compound & symmetry & theory & d$_{min}$(Sc–first shell) [Å] & longest Sc–neighbour distance in the first coordination sphere [Å] \\
\hline
YSc$_2$Al$_2$N$_5$ & #12 & DFT-r2SCAN & 2.178 & 2.324 \\
Sc$_3$GaAl$_2$N$_6$ & #8 & DFT-r2SCAN & 2.031 & 2.468 \\